Simulation summary

Crystal & Symmetry & Method & Remark & Result \\
\hline
beta-ZrSi & Cmcm & RPBE//rev-vdW-DF2 & - & enthalpy of formation at 298 K (harmonic approximation) -0.919 eV atom⁻¹ \\
CoO & R3m, rhombohedral & r2SCAN+rVV10//rev-vdW-DF2 & not checked against measurements; has imaginary modes; open d shells are described poorly without a U & ΔHf(298 K) from Co(s) and O2(g, 1 bar), harmonic approximation -1.162 eV atom⁻¹ \\
AlB2-type ZrB2 & P6/mmm & optB88-vdW//rev-vdW-DF2 & not checked against measurements & enthalpy of formation at 298 K (harmonic approximation) -1.015 eV atom⁻¹ \\
V8C7 & P4332, cubic & RPBE//rev-vdW-DF2 & not checked against measurements & enthalpy of formation at 298 K (harmonic approximation) -0.547 eV atom⁻¹ \\
Co2Si & Pnma, orthorhombic & RPBE//rev-vdW-DF2 & a lower electronic state may exist & enthalpy of formation at 298 K (harmonic approximation) -0.398 eV atom⁻¹ \\
CuO & P42/mmc & rev-vdW-DF2 & not checked against measurements; open d shells are described poorly without a U & ΔHf(298 K) from Cu(s) and O2(g, 1 bar), harmonic approximation -0.678 eV atom⁻¹ \\
MoO2Br2 & Cc & optB88-vdW//rev-vdW-DF2 & not checked against measurements; has imaginary modes & harmonic-phonon ΔHf at 298 K relative to Mo(s), O2(g) at 1 bar and Br2(g) at 1 bar -1.556 eV atom⁻¹ \\
C40 NbSi2 & P6422 & RPBE//rev-vdW-DF2 & - & enthalpy of formation at 298 K (harmonic approximation) -0.532 eV atom⁻¹ \\
α-B2O3 & - & r2SCAN+rVV10//rev-vdW-DF2 & not checked against measurements; has imaginary modes & harmonic formation enthalpy at 298 K relative to α-B and gaseous O2 at 1 bar -2.537 eV atom⁻¹ \\
Rh3P2 & P-4m2, tetragonal & optB88-vdW//rev-vdW-DF2 & not checked against measurements; has imaginary modes & enthalpy of formation at 298 K from solid Rh and black phosphorus (harmonic approximation) -0.624 eV atom⁻¹ \\
Sc2C3 & I-43d, cubic & r2SCAN+rVV10//rev-vdW-DF2 & not checked against measurements; has imaginary modes; counts from a magnetic state of an element, which rev-vdW-DF2 finds nonmagnetic & enthalpy of formation at 298 K (harmonic approximation) -0.455 eV atom⁻¹ \\
WOCl3 & P42/mnm, tetragonal & rev-vdW-DF2 & not checked against measurements; has imaginary modes & harmonic-phonon ΔHf at 298 K relative to W(s), O2(g) at 1 bar and Cl2(g) at 1 bar -1.393 eV atom⁻¹ \\
gamma-CuBr & F-43m & r2SCAN+rVV10//rev-vdW-DF2 & not checked against measurements & ΔHf(298 K) from Cu(s) and Br2(g, 1 bar), harmonic approximation -0.451 eV atom⁻¹ \\
D022 Al3Ta & - & RPBE//rev-vdW-DF2 & - & enthalpy of formation at 298 K (harmonic approximation) -0.307 eV atom⁻¹ \\
MnP-type CoP & - & optB88-vdW//rev-vdW-DF2 & not checked against measurements & enthalpy of formation at 298 K from solid Co and black phosphorus (harmonic approximation) -0.545 eV atom⁻¹ \\
Ti3Si & P42/n, tetragonal & optB88-vdW//rev-vdW-DF2 & - & enthalpy of formation at 298 K (harmonic approximation) -0.460 eV atom⁻¹ \\
marcasite-type RuP2 & Pnnm, orthorhombic & RPBE//rev-vdW-DF2 & not checked against measurements & enthalpy of formation at 298 K from solid Ru and black phosphorus (harmonic approximation) -0.606 eV atom⁻¹ \\
Ta3N5 & Cmcm, orthorhombic & optB88-vdW//rev-vdW-DF2 & not checked against measurements & ΔHf(298 K) from Ta(s) and N2(g, 1 bar), harmonic approximation -1.231 eV atom⁻¹ \\
cementite-type Pd3P & - & RPBE//rev-vdW-DF2 & not checked against measurements; counts from a falsely ferromagnetic state of an element & enthalpy of formation at 298 K from solid Pd and black phosphorus (harmonic approximation) -0.486 eV atom⁻¹ \\
γ-brass Ni2Zn11 & - & optB88-vdW//rev-vdW-DF2 & not checked against measurements & enthalpy of formation at 298 K (harmonic approximation) -0.139 eV atom⁻¹ \\
Ni2H & P-3m1, trigonal & optB88-vdW//rev-vdW-DF2 & not checked against measurements & ΔHf(298 K) from Ni(s) and H2(g, 1 bar), harmonic approximation 0.019 eV atom⁻¹ \\
V3B2 & P4/mbm, tetragonal & r2SCAN+rVV10//rev-vdW-DF2 & not checked against measurements & enthalpy of formation at 298 K (harmonic approximation) -0.811 eV atom⁻¹ \\
tetragonal HfH2 & - & optB88-vdW//rev-vdW-DF2 & not checked against measurements & ΔHf(298 K) from Hf(s) and H2(g, 1 bar), harmonic approximation -0.467 eV atom⁻¹ \\
Ni2B & I4/mcm, tetragonal & r2SCAN+rVV10//rev-vdW-DF2 & not checked against measurements & enthalpy of formation at 298 K (harmonic approximation) -0.307 eV atom⁻¹ \\
NbCl5 & C2/m & rev-vdW-DF2 & not checked against measurements; has imaginary modes & ΔHf(298 K) from Nb(s) and Cl2(g, 1 bar), harmonic approximation -1.426 eV atom⁻¹ \\
MoI3 & P63/mcm, hexagonal & r2SCAN+rVV10//rev-vdW-DF2 & not checked against measurements; has imaginary modes; open d shells are described poorly without a U & ΔHf(298 K) from Mo(s) and I2(g, 1 bar), harmonic approximation -0.663 eV atom⁻¹ \\
α-PtI4 & - & rev-vdW-DF2 & not checked against measurements & ΔHf(298 K) from Pt(s) and I2(g, 1 bar), harmonic approximation -0.428 eV atom⁻¹ \\
CoI2 & C2/m & optB88-vdW//rev-vdW-DF2 & not checked against measurements; open d shells are described poorly without a U & ΔHf(298 K) from Co(s) and I2(g, 1 bar), harmonic approximation -0.338 eV atom⁻¹ \\
Cu4Al & P213, cubic & RPBE//rev-vdW-DF2 & - & enthalpy of formation at 298 K (harmonic approximation) -0.120 eV atom⁻¹ \\
RuBr3 & P63/mcm & r2SCAN+rVV10//rev-vdW-DF2 & not checked against measurements; has imaginary modes; open d shells are described poorly without a U & ΔHf(298 K) from Ru(s) and Br2(g, 1 bar), harmonic approximation -0.624 eV atom⁻¹ \\
D022 VAl3 & I4/mmm, tetragonal & RPBE//rev-vdW-DF2 & - & enthalpy of formation at 298 K (harmonic approximation) -0.279 eV atom⁻¹ \\
B2 ScZn & Pm-3m & r2SCAN+rVV10//rev-vdW-DF2 & not checked against measurements; counts from a magnetic state of an element, which rev-vdW-DF2 finds nonmagnetic & enthalpy of formation at 298 K (harmonic approximation) -0.419 eV atom⁻¹ \\